At the r²SCAN level, Li2FePdO4 (space group #10) shows a theoretical lowest direct bandgap of 0.78 eV.